Simulation summary

Calculations on the B2 NpAs(110) surface (d_slab = 9.7 Å) with DFT (PBEsol) yield a surface energy γ of 1.10 J/m^2. With vdW-DF3-opt2, we obtain for the monoclinic ordered MgHf0.5Zr1.5N3(010) surface (C2/m, #12) (d_slab = 14.3 Å) (remark: doubtful: it includes the strain energy of another functional's geometry) a surface energy γ of 2.57 J/m^2. Calculations on the (11-20) surface of BaVF6 (R-3m) (7.4 Å film) with r2SCAN+rVV10 (remark: doubtful: it includes the strain energy of another functional's geometry) yield a surface energy γ of 0.36 J/m^2. Calculations on the tetragonal AgCu3(100) surface (P4/nmm, #129) (d_slab = 4.1 Å) with PET-OMAD-S (machine-learned potential) yield a surface energy γ of 1.72 J/m^2.